DFT results

Within hybrid DFT (HSE06), LiTiRhPb [F-43m] (P = 10 GPa) is found to have a computed band gap of 1.65 eV. RbGaGe [P6_3/mmc] was studied in hybrid DFT (HSE06), where its computed band gap equals 0.64 eV.